First-principles data

[LAK ΔSCF on r²SCAN geometries] W(110)/a-HfO₂/W(110) stack with 6.2 extra O atoms per nm², O atom (bonded to 3 W at 2.06 to 2.35 Å and 1 Hf at 2.06 Å; 2.6 Å from the defect's centre; 1.4 Å outside the electrode's outer plane) at interstitial O (1.3 Å outside the electrode's outer plane) in a stack (remark: atoms' shifts narrowly missed their lab check; one small model of the interface; the stack has a lower, rebuilt form; includes a wider rearrangement of the stack; the oxide's binding energies are probably too high): Fermi-level-referenced O 1s binding energy (calibrated with one measured line) = 531.19 eV
[HSE06 on r²SCAN geometries] a-Ga-Zn-O (cation ratio Ga:Zn = 5:1), Ga atom (bonded to 4 O; 3.02 Å from the defect) at interstitial H (charge +1; as a hydroxyl; nearest metals Ga at 2.3 Å, Zn at 2.4 Å, Zn at 2.8 Å, Ga at 3.0 Å and Ga at 3.3 Å) (remark: such values missed their lab check; a learned potential made the glass): ⁷¹Ga quadrupole coupling constant (C_Q) = 25.5 MHz
[HISS] H_i in a-Sn-Zn-O (Sn:Zn = 2:1), mean over sites, EF = Ec, versus ½H₂ (remark: a learned potential made the glass; not checked against measurements): E_f (q = +1) = -0.61 eV, ΔEf for q = -1, considering only hydridic H for q = -1 = 1.04 eV
[rev-vdW-DF2] reaction Ir(CH2CHCHCH2)(Cp)* + O* → Ir(CH2CHCHCH2)* + cyclo[CH(O)CHCHCHCH]* on Ir(211) (remark: this method missed its lab check; the path may rise further; a lower minimum lies just before the saddle; only an estimate, as no saddle converged): barrier height from the separately adsorbed reactants = 2.30 eV
[HSE06 on r²SCAN geometries] a-Ga-Zn-O (cation ratio Ga:Zn = 1:5), O atom (bonded to 3 Zn; to 4 Zn without the defect; 3.25 Å from the defect) at interstitial H (charge +1; as a hydroxyl; nearest metals Zn at 2.4 Å, Zn at 2.5 Å, Zn at 2.6 Å, Zn at 2.6 Å and Ga at 2.8 Å) (remark: such values missed their lab check; a learned potential made the glass): oxygen-17 quadrupolar coupling C_Q = 3.48 MHz
[HSE06 (relaxed in HSE06) + transition-state theory with r²SCAN prefactors] H_i in a-In-Ga-O (In:Ga = 2:1), mean over samples (remark: a learned potential made the glass; the activation energy is too high, to judge by measurements): log10 of the defect diffusion coefficient in cm²/s at 100 °C, with the Fermi level at the CBM and trapping at charge -1 = -18.4
[PBEsol ΔSCF on r²SCAN+rVV10 geometries] ZrO₂(-111) (monoclinic, clean surface), C atom (in C12H10Co2O6; bonded to H, C and 2 Co) of reacted dicobalt hexacarbonyl tert-butylacetylene (rearranged), surface coverage 0.75 nm⁻² (remark: its lab check passed, but had no case like this; other products may be lower): C 1s binding energy (referenced to the vacuum level of the adsorbate-free surface, calibrated to one measured line) = 290.08 eV
[r²SCAN] In at a Σ = 13 (510)[001] symmetric tilt GB in body-centred cubic Mo, site of lowest segregation energy, one solute atom per 0.76 nm²: solute-to-nearest-Mo distance for the In solute = 2.98 angstrom, Bader charge of solute In = 0.01 e, Voronoi volume of the In solute = 20.1 Å3
[HSE06 on r²SCAN geometries] a-Ga-Zn-O (cation ratio Ga:Zn = 1:2), Zn atom (bonded to 4 O at 1.92 to 1.98 Å) (the higher in coupling of 2 such), melt-quench model no. 6, without defects (remark: such values missed their lab check; a learned potential made the glass): ⁶⁷Zn quadrupolar coupling constant C_Q = 18.3 MHz
[DD-r²SCAN] cubic diamond (C), aluminum-nitrogen pair (Al_C–N_C), charge-state-specific ground-state geometry: (-1/0) defect level above the top of the valence band = 4.76 eV, pressure derivative of the (0/-1) level position above the valence-band maximum = 13 meV/GPa, d[EC − ε(0/-1)]/dP = -8 meV/GPa
[PBEsol on HSE06 geometries] 3C-CSi, substitutional ruthenium on the silicon site (Ru_Si), 3C polytype, charge +1, spin 1/2, about D2d symmetry, nucleus: C with 3 Si at 1.90 to 1.92 Å and 1 Ru at 1.96 Å, 1.96 Å from the atom with the most spin, mean of 4 alike: isotropic HFCC for ¹³C = -6.06 MHz, dipolar part of the ¹³C hyperfine interaction, (A∥ − A_iso)/2 = 3.64 MHz, local spin population from Voronoi analysis = 0.036 electrons
[binary-encounter-Bethe (BEB) theory on Hartree-Fock orbitals with an ωB97M-V threshold] gaseous AlH2(OEt), name: ethoxodihydridoaluminium (remark: this method missed its lab check): total electron-impact ionization cross section at the peak = 10.4 Å²
[GGA-PBEsol] alpha-cristobalite SiO₂ (101) surface carrying 4.9 × 10¹⁴ single silanols/cm², band of the Si-O stretch of OH bonded to Si (mixed with the motion of the slab's own bonds; 2 modes per cell) at the reacting site before the step O-HfCl3* + NH3 → O-HfCl2(NH2)* + HCl (earlier: HfCl4 binds at O-H and loses Cl as HCl), slab model with a cell area of 1.6 nm²: average length of the stretching bonds = 1.623 angstrom
[harmonic transition-state theory on optB88-vdW//rev-vdW-DF2] the reaction Ru(CH2CHCHCH2)(PhEt)* + O* → Ru(CH2CHCHCH2)* + cyclo[C(CH2CH3)CH(O)CHCHCHCH]* on Ru(10-15) precovered with 5.9 O per nm², 1.69 nm² cell, PhEt: ethylbenzene (remark: the same calculation in rev-vdW-DF2 missed its lab check on clean surfaces' barriers; the layer rearranges into a higher form than its reference, and a lower one may exist; the search may have missed a lower arrangement of the layer; only an estimate, as no saddle converged; may be too fast, as any rise to the separated fragments isn't counted): common logarithm of the rate constant of the forward reaction in s⁻¹ per site, at 200 °C and unit coverages = -1.2, common logarithm of the rate constant of the forward reaction in s⁻¹ per site, at 300 °C and unit coverages = 1.2, common logarithm of the rate constant of the forward reaction in s⁻¹ per site, at 400 °C and unit coverages = 3.0
[one-shot HSE06 on r²SCAN+rVV10 orbitals and geometries] free-standing slab model of the anatase (I41/amd) TiO₂ (101) surface containing 6 cation layers, 2×1 cell, bare, 2 In on Ti sites and 1 O vacancy per 39 Å² cell, dopants in the outermost cation layer (remark: the same calculation in r2SCAN+rVV10 missed its lab check): ΔE_seg(In) relative to the middle of the film, < 0 if favorable = -0.168 eV per In
[rev-vdW-DF2] cyclo-C(CH₂)CHCHCHCH adsorbed on the Hf/N-terminated HfN(100) surface: change in zero-point vibrational energy (ZPVE) upon adsorption = -0.04 eV, adsorbate net charge from Bader charge analysis = -1.20 e, Δφ on adsorption at 1.03 nm² per adsorbate = 0.45 eV, highest unscaled harmonic adsorbate frequency ω_max = 3107 cm⁻¹
[DD-r²SCAN] wurtzite GaN (P6₃mc, hexagonal), iron-sulfur pair (Fe_Ga–S_N), charge-state-specific ground-state geometry (remark: not checked against measurements): lowest eigenvalue of the elastic dipole tensor in charge state +1, with the Fermi level at the VBM (positive for lattice expansion) = 13.6 eV, second-largest principal value of the elastic dipole tensor Pij at q = +1 with the Fermi level at the valence band edge (positive sign for expansion) = 19.1 eV, largest principal value of the elastic dipole tensor in charge state +1 with the Fermi level at the VBM (positive for lattice expansion) = 19.1 eV
[r²SCAN molecular dynamics] surface formed when 15.6 F atoms per nm² are added to clean Ge(100) with p(2×2) dimer buckling, recoil ejection of GeF3 from the surface, single trajectory, recoil energy 3.807 eV, whole GeF₃ group kicked along the outward surface normal, 1 Ge–Ge bond to the surface, group's Ge atom 1.12 Å below the topmost atom, 1.28 nm² cell, 0 K: magnetization integrated over the atomic spheres of the GeF₃ at 24.39 fs = 0.00 Bohr magnetons, magnetization integrated over the atomic spheres of the GeF₃ at 50.54 fs = 0.00 Bohr magnetons, magnetization integrated over the atomic spheres of the GeF₃ at 79.96 fs = 0.00 Bohr magnetons, magnetization integrated over the atomic spheres of the GeF₃ at 125.73 fs = 0.43 Bohr magnetons, magnetization integrated over the atomic spheres of the GeF₃ at 184.57 fs = 0.65 Bohr magnetons
[HISS] zincblende GaSb, gallium-on-antimony antisite (Ga_Sb), spin state with total moment 0 μB for defect charge 0 and 1 μB for defect charge -1 (remark: the spin is unsure; from an extrapolated curve; such values missed their lab check): E(q = 0, Req of q = -1) − E(q = 0, Req of q = 0) = 0.25 eV, Huang-Rhys parameter for charge state 0, from the relaxed geometry of charge state -1 = 26
[r²SCAN+rVV10] HfSiO₄ in the amorphous state, reaction Hf-O + HBr → Hf-Br + H-O of one molecule with one Hf-O bond, for one 2.17 Å Hf–O linkage taken as typical, its target Hf having 6 bonds to O and its leaving O bridging 3 Hf at 104° and 121° to the linkage, computed before adding the molecule (remark: a learned potential made the glass): Bader effective charge of the Hf being attacked = 2.66 e, QTAIM charge of the leaving O atom = -1.35 e
[HISS] antiferrodistortive O₃SrTi, substitutional chromium on the titanium site (Cr_Ti), spin state with total moment 2 μB for defect charge 0 and 3 μB for defect charge -1 (remark: depends on the cell's size; may include a distortion of the host itself; such values missed their lab check): emission linewidth at 0 K for electron capture by the 0 charge state = 0.63 eV
[r²SCAN on HSE06 geometries] wurtzite OZn, substitutional iridium on the zinc site (Ir_Zn), charge +2, spin 1/2, about Cs symmetry, nucleus: O with 3 Zn at 2.01 to 2.03 Å and 1 Ir at 2.07 Å, 2.07 Å from the atom with the most spin (remark: sensitive to the k-mesh): ¹⁷O quadrupolar coupling constant CQ = -4.26 MHz, local spin population from Voronoi analysis = 0.015 electrons
[RPBE-D3//r²SCAN+rVV10] hexafluoroacetylacetone (enol) adsorbed on bare hexagonal La2O3(0001), non-dissociative adsorption, θ = 0.83 nm⁻² (remark: not checked against measurements): adsorption energy, defined as E(adsorbate/surface) − E(surface) − E(free adsorbate) = -1.31 eV
[vdW-DF2] EtOH adsorbed on TiN(111), with a full layer of F in the places of the next N, non-dissociative adsorption, θ = 1.08 nm⁻² (remark: not checked against measurements; an idealized termination): adsorption energy, defined as E(adsorbate/surface) − E(surface) − E(free adsorbate) = -0.27 eV